r2SCAN predicts that FePd₆Al [Cmmm, #65] has an avg. Bader charge (Fe) of 0.84 e, an avg. Bader charge (Pd) of -0.46 e and an avg. Bader charge (Al) of 1.90 e.
r2SCAN predicts that Sr₂LaRh₉ [R3̄m, #166] has an avg. Bader charge (Sr) of 1.29 e, an avg. Bader charge (La) of 1.61 e and an avg. Bader charge (Rh) of -0.47 e.